Task: estimate the r²SCAN result for the (001) Pt₄Ni₃Ta surface (I4/mmm) (outermost layer Ni, subsurface Ni).
Answer: vacuum work function 4.53 eV

Q: What does r²SCAN give for the (011) surface of Sr4Ti4O11 (Amm2) (ending in half a plane of O over Sr2Ti2O)?
A: The vacuum work function is 3.91 eV.

Q: What does r²SCAN give for the (110) eta-carbide Cr₃Nb₃C surface (outermost layer half a layer of Cr, subsurface 2 Nb)?
A: The vacuum work function is 3.84 eV.

Q: What does r²SCAN give for the (111) surface of PaN (Fm-3m) (ending in half a plane of N over Pa)?
A: The vacuum work function is 3.71 eV.

Task: estimate the r²SCAN result for the (101) RuTiSi surface (Ima2) (outermost layer RuSi, subsurface TiRu).
Answer: vacuum work function 4.69 eV

Q: What does r²SCAN+rVV10 give for the (120) Bi₆Al₂Ca₅ surface (Pbam) (outermost layer CaBi, subsurface 2 Bi)?
A: The vacuum work function is 4.23 eV.

Task: estimate the r²SCAN result for the (010) Pt₂TbSi surface (Pnma) (outermost layer Pt, subsurface TbSi).
Answer: vacuum work function 4.29 eV

Q: What does r²SCAN give for the (111) L21 AlTiCu₂ surface (outermost layer Ti, subsurface Cu)?
A: The vacuum work function is 3.21 eV.